Computed values

Calculations on a lutetium atom occupying a titanium lattice site in titanium(IV) oxide-II (1 in every 16 substituted) with r²SCAN (remark: doubtful: the moment doesn't fit the electron count, so bands are partly filled on this k-mesh) yield a total magnetic moment per cell of 0.847 Bohr magnetons and a highest spin magnetic moment among all atomic sites of 0.071 Bohr magnetons.
With r²SCAN, we obtain for a neutral La vacancy in LiLa2MoO6 [P21/c] (40-atom cell) a total magnetic moment per cell of 1 Bohr magnetons and a highest spin magnetic moment among all atomic sites of 0.495 Bohr magnetons.
With HSE, we obtain for the neutral iron vacancy in Ba3Fe2O5Te [P4/mmm] (33-atom host supercell) (remark: not the ground state) a total magnetic moment per cell of 23.34 Bohr magnetons and a highest spin magnetic moment among all atomic sites of 4.028 Bohr magnetons.
Calculations on a germanium atom occupying a phosphorus lattice site in F2O6P2Sn [P-3] (1 in every 6 substituted) with rev-vdW-DF2 yield a total magnetic moment per cell of 1 Bohr magnetons and a highest spin magnetic moment among all atomic sites of 0.181 Bohr magnetons.